Simulation summary

formula; symmetry; system; functional; volume [Å³/atom]
Ag2GeSTe2; Cmc21; +1.6% uniaxial strain along [100]; PBEsol; 27